Simulation summary

[r²SCAN+U] magnesium titanium vanadium oxide Mg12TiV5O18 (C2/m): ΔEf = -2.75 eV atom⁻¹
[r²SCAN+rVV10] ordered In2Te0.5Se2.5 (Imma): ΔEf = -0.62 eV atom⁻¹
[r²SCAN+D4] LiGeSeS (P2_1): ΔEf = -0.75 eV atom⁻¹
[HSE06] MgNi7Hf4O16 (R-3m): ΔEf = -2.38 eV atom⁻¹
[r²SCAN+rVV10] rubidium thorium iridium germanide RbThIr3Ge3 (P4/nmm): ΔEf = -0.60 eV atom⁻¹
[r2SCAN] ThMo6Te8 (R-3): ΔEf = -0.45 eV atom⁻¹
[r²SCAN+rVV10] CdAl2SiP4 (Pc): ΔEf = -0.48 eV atom⁻¹
[r2SCAN] SnOs2Zr3YBaS (P4/nmm): ΔEf = -1.02 eV atom⁻¹